When Li4H2O2BrCl (No. 6) is calculated with vdW-DF-C09 (remark: doubtful), the harmonic mean of the directional hole effective masses is 0.681 m_0.

When RbNa2Sc3Se6 (Cm) is calculated with r²SCAN (remark: doubtful), the harmonic mean of the directional hole effective masses is 0.465 m_0.

When AcZn2PN4 (No. 121) is calculated with PBEsol+SOC, the harmonic mean of the directional hole effective masses is 0.759 m_0.

When Mg2Sb2S4BrCl (Cm) is calculated with r²SCAN, the harmonic mean of the directional hole effective masses is 2.172 m_0, the highest phonon frequency at q = 0 for the cell used in the calculation is 341.8 cm^-1 and the alloy formation enthalpy from the C2/m parent compounds MgSbS2Br and MgSbS2Cl is -1.144 meV atom⁻¹.

We ran BEEF-vdW on Sn2NiF6 (P-3) (remark: doubtful) and found that its harmonic mean of the directional hole effective masses is 4.209 m_0.

We ran LDA on CsGaTe2 (P42/m) and found that its harmonic mean of the directional hole effective masses is 2.147 m_0, its Hill shear modulus is 4.24 GPa, its Hill-averaged Young's modulus is 11.39 GPa, its energy relative to the C2/c phase is 114.6 meV atom⁻¹ and its Poisson's ratio νH in the Hill approximation is 0.344.

We ran r²SCAN on CsAlSe3 (No. 9) and found that its harmonic mean of the directional hole effective masses is 1.539 m_0.

We ran r²SCAN on TlGaCl6 (No. 148) and found that its harmonic mean of the directional hole effective masses is 1.969 m_0 and its highest phonon frequency at q = 0 for the cell used in the calculation is 297.9 cm^-1.

When Zn2SiGePAs3 (No. 1) is calculated with r²SCAN, the harmonic mean of the directional hole effective masses is 0.201 m_0, the highest phonon frequency at q = 0 for the cell used in the calculation is 444.4 cm^-1 and the alloy formation enthalpy from the C2 parent compounds Zn2Si2PAs3 and Zn2Ge2PAs3 is 0.186 meV atom⁻¹.

We ran PBEsol on Ni2Ge3O8 (C2/m) (remark: doubtful) and found that its harmonic mean of the directional hole effective masses is 2.003 m_0.

When Li2BeSiTe4 (No. 82) is calculated with PBEsol, the harmonic mean of the directional hole effective masses is 0.351 m_0, the Hill shear modulus is 13.98 GPa, the Hill-averaged Young's modulus is 36.73 GPa, the single-crystal elastic constant C11 is 48.81 GPa and the single-crystal elastic constant C12 is 20.47 GPa.

We ran r²SCAN on LaAgO3 (No. 40) and found that its harmonic mean of the directional hole effective masses is 2.234 m_0.

When Zn2SnTeSe3 (No. 8) is calculated with HSE06, the harmonic mean of the directional hole effective masses is 0.296 m_0 and the alloy formation enthalpy from the P-42m parent compounds Zn2SnSe4 and Zn2SnTe4 is 9.520 meV atom⁻¹.

When MgCd3S2Te2 (No. 6) is calculated with r²SCAN, the harmonic mean of the directional hole effective masses is 0.353 m_0.

We ran SG4 on Na4BaAs2 (R-3m) and found that its harmonic mean of the directional hole effective masses is 0.598 m_0, its Hill shear modulus is 17.38 GPa, its Hill-averaged Young's modulus is 43.08 GPa, its single-crystal elastic constant C11 is 58.76 GPa and its single-crystal elastic constant C12 is 18.88 GPa.

When CsRbK2ZnP2 (No. 160) is calculated with PBEsol, the harmonic mean of the directional hole effective masses is 1.425 m_0, the Hill shear modulus is 6.89 GPa, the Hill-averaged Young's modulus is 18.17 GPa, the single-crystal elastic constant C11 is 28.44 GPa and the single-crystal elastic constant C12 is 10.06 GPa.